First-principles data

| compound | symmetry | case | theory | remark | result |
|---|---|---|---|---|---|
| low-density amorphous structure of InGaZnO₄ at 5.53 grams per cubic centimetre | - | O atom (bonded to 1 In, 1 Ga and 2 Zn; to 1 In, 1 Ga and 1 Zn without the defect; 3.34 Å from the defect) at an O vacancy (charge 0; the missing O was bonded to 2 In and 1 Ga; nearest metals In at 1.5 Å, Ga at 1.7 Å, In at 2.5 Å, Zn at 3.2 Å and In at 3.5 Å) | LAK on r2SCAN geometries | such values missed their lab check; a learned potential made the glass; the sign means little, as η is near 1 | ¹⁷O QCC (C_Q) -2.43 MHz |
| oxygen vacancy after addition of 2 H in the near-interface region of Al₂O₃ (amorphous) on In₂O₃(001) (bixbyite) | - | distance to interface 1: 2.4 Å, bixbyite In₂O₃ side | r2SCAN meta-GGA | one site in one model; one charge is only metastable; the passivant doesn't stay bonded at the defect; a nearby site is lower; a lower state of another sort isn't counted; its depth differs with its charge; the same calculation in HSE06 missed its lab check | +4/+3 transition level above the VBM of bixbyite In₂O₃ 1.72 eV |
| hexafluorobutadiene adsorbed on bare TiN(100) | - | coverage 0.86 per nm², intact | rev-vdW-DF2 | partly dissociated, with a bond stretched by over 18%; at best metastable, as a reacted form is lower in r2SCAN+rVV10 | shortest C(adsorbate)-Ti(surface) bond length 2.27 angstrom |
| AlCl₃(ads) → AlCl₂(ads) + Cl(ads) on Al-terminated Al₃Ti(110) | - | - | harmonic transition-state theory on optB88-vdW//rev-vdW-DF2 | the same calculation in rev-vdW-DF2 missed its lab check on barriers | log10 of the rate constant of the forward reaction in s⁻¹ at 200 °C 10.1; log10 of the rate constant of the forward reaction in s⁻¹ at 300 °C 10.6; log10 of the rate constant of the forward reaction in s⁻¹ at 400 °C 10.9; log10 of the reverse rate coefficient in s⁻¹ per surface site at 300 °C, for unit coverages of the reacting species 11.9; log10 of the reactive sticking probability at 300 °C 0.0 |
| monoclinic (P21/c) ZrO2 with Ge on 6.25% of the cation sites, with the dopants filling adjacent cation planes in turn, normal to the polar phase's c axis | - | stress-free, Zr30Ge2O64 cell | r2SCAN+rVV10 | - | monoclinic angle β 98.8 degrees; volume/cation 34.90 Å3 |
| WCl6 adsorbed on bare Ru(0001) | - | coverage 0.99 per nm², intact | rev-vdW-DF2 | at best metastable, as a reacted form is lower in r2SCAN+rVV10 | shortest Cl(adsorbate)-Ru(surface) bond length 2.37 angstrom |
| clean a-Al₂O₃ slab | - | C atom (in CH3; bonded to 3 H, and to Al of the surface) of reacted AlMe3 (split into C2H6Al (on Al and O) and CH3 (on Al)), areal coverage of 0.90 per square nanometer | HSE06 ΔSCF on r2SCAN+rVV10 geometries | its lab check passed, but had no case like this; one small patch, and a learned potential made the glass; other products may be lower | C 1s core ionization energy (relative to the vacuum level of the surface with no adsorbate, calibrated using one experimental peak) 288.83 eV |
| gas-phase dissociative ionization e⁻ + Al(vinyl)2 → Al(vinyl) + C2H3⁺ + 2 e⁻ | - | - | ωB97M-V//ωB97X-D3(BJ) | not checked against measurements | thermodynamic energy threshold E_thr at 0 K 10.55 eV |
| Zn in place of one Rh atom 0.7 Å below the stepped Rh(211) surface | - | - | r2SCAN+rVV10 on rescaled rev-vdW-DF2 geometries | the same calculation in rev-vdW-DF2 missed its lab check on pure metals; the slab may have a lower magnetic state | Zn-for-Rh substitution energy vs. solid zinc and rhodium -1.20 eV; seg. energy (ref. like site at depth 4.5 Å, negative favors this site) -0.78 eV |
| the gas-phase dissociative electron attachment e⁻ + GeF2(NH2) → GeF(NH2)⁻ + F | - | - | ωB97M-V//ωB97X-D3(BJ) | not checked against measurements | thermodynamic energy threshold E_thr at 0 K 2.96 eV |
| substitutional Mo–Se vacancy complex, with Mo at the W site, in freestanding monolayer 2H-WSe₂ | - | - | r2SCAN+rVV10 | such values missed their lab check | trap level Et − Ev (0/-1) 1.35 eV; trap depth Ec − Et (0/-1) 0.35 eV; ε(0/-1) − E_vac -4.00 eV |
| tetragonal TiSrO₃ | No. 140 | titanium vacancy (VTi), charge -4, atom: Sr with 12 O at 2.57 to 2.98 Å, 3.2 Å from the defect | PBEsol ΔSCF on r2SCAN geometries | such values missed their lab check, which had only other elements | Sr 3d core-level shift (CLS) referenced to the ideal bulk crystal 0.07 eV |